Simulation summary

HSE gives interstitial O near the interface of SiO2 on Si0.75Ge0.25(110) strained to Si (d = 1.8 Å from interface 1 into Si0.75Ge0.25, q = 0: 2 Si neighbours, q = -2: 2 Si neighbours) (remark: one site in one model; shallow levels aren't counted) an equilibrium defect charge state across the full band gap of Si0.75Ge0.25 of 0.00 e.